crystal	symmetry	system	method	electron work function [eV]
Ga2AuPt	-	film with its surfaces parallel to the (110) planes, about 9 Å thick (on the ordered crystal's own axes)	DFT (PBEsol)	4.33
TiZrC2 (11-20)	R-3m, no. 166	6.4 Å film	DFT (PBEsol)	3.35